DFT results

Compound, Symmetry, Case, Functional, Result
Nb6RhAu, "Pm-3, no. 200", "Pt atom occupying an Au lattice site, 1 in 4", vdW-DF-cx, electronic density of states near the Fermi level (within about 0.4 eV) 1.042 states/eV per atom
ZrMnGe(010) slab, "Pnma, no. 62", 5.6 Å film, PET-OMat-S (machine-learned potential), surface energy σ 1.91 J m⁻²